According to transition-state theory on r2SCAN+rVV10 (no better than guessing on published processes), the initial uptake of (1,3-cyclohexadiene)(p-cymene)ruthenium with no inhibitor on Cu2O(100) at a bridging OH coverage of 5.6 nm⁻² (a proxy for the native oxide on Cu) versus amorphous SiO2 at a surface OH coverage of 4.1 nm⁻² (gas-phase precursor at a pressure of 10 Pa) (remark: this method missed its lab check on sticking probabilities; first steps on ideal surfaces, not a film's selectivity; one patch of a glass that a learned potential made; the limits are for a further step that takes 1 s or no time; the slab has a lower form; this approach missed its lab check on selectivity; uptake on SiO2 may be too low; uptake on oxidised Cu is rough) has a lower-bound estimate of the decadic logarithm of the uptake-rate ratio of oxidised Cu to SiO2 at 150 °C of -6.9, a lower-bound estimate of the decadic logarithm of the uptake-rate ratio of oxidised Cu to SiO2 at 250 °C of -5.4 and a lower-bound estimate of the decadic logarithm of the uptake-rate ratio of oxidised Cu to SiO2 at 350 °C of -4.3.